Simulation summary

compound  space group  system  method  remark  result
zinc-blende BeTe  -  (110) slab, 17.8 Å thin film  GGA-PBE  doubtful: it includes the strain energy of another functional's geometry  surface energy γ 0.41 J/m^2
O3SiZn  R32, no. 155  -  GGA-PBE  -  unit-cell edge length a 4.971 Å; cell length c 12.90 Å